DFT results

| Formula | Symmetry | Case | Functional | ¹⁴N principal hyperfine coupling constant (smallest in magnitude) [MHz] | ¹⁴N A-tensor eigenvalue of intermediate magnitude [MHz] | ¹⁴N hyperfine A-tensor eigenvalue with the largest absolute value [MHz] | Core polarisation term of the ¹⁴N isotropic HFCC [MHz] |
|---|---|---|---|---|---|---|---|
| wurtzite AlN | P6_3mc, #186 | Y_Al–N_i complex, charge 0, spin 1/2, about Cs symmetry, nucleus: N with 4 Al at 1.85 to 1.91 Å, 2.72 Å from the atom with the most spin, mean of 2 alike | DFT-HSE06 | 0.80 | 0.82 | 2.81 | -0.50 |